DFT results

formula  space group  system  method  result
TaVW  P4/nmm  -  r2SCAN  mass density 14.62 g/cm^3; energy relative to competing phases 126 meV atom⁻¹; cohesive energy per atom 6.89 eV per atom; density of states at the Fermi level 0.99 per eV per atom
Mg3SiO5  P63mc  -  r2SCAN  E_f -2.91 eV per atom
Sn3WO6  No. 2  non-spin-polarized  r2SCAN  volume 16.9 Å^3/atom
(01-12) V3MoO6 surface  No. 146  -  r2SCAN+rVV10  surface energy per unit area 1.66 J/m²